{"formula": "an N vacancy near the interface of Si3N4 on the polar faces of Al0.25Ga0.75N", "case": "1.4 Å into the Al0.25Ga0.75N from interface 1, the metal face, (0001), of Al0.25Ga0.75N against Si3N4, at a site bonded to 4 Ga", "xc": "HSE06", "remark": "one site in one model; shallow levels aren't counted", "stable charge state at the VBM of Al0.25Ga0.75N [e]": 3, "lowest-energy charge state with the Fermi level at the Al0.25Ga0.75N CBM [e]": -1}
{"formula": "N-on-O substitution near the SiO2/polar Al0.25Ga0.75N interfaces", "case": "interface 1, a-SiO2 on the metal face of Al0.25Ga0.75N(0001), 2.2 Å into the SiO2, site coordinated by 2 Si", "xc": "HSE06", "remark": "one site in one model; shallow levels aren't counted; includes a wider rearrangement of the stack", "stable charge state at the VBM of Al0.25Ga0.75N [e]": 2, "lowest-energy charge state with the Fermi level at the Al0.25Ga0.75N CBM [e]": -1}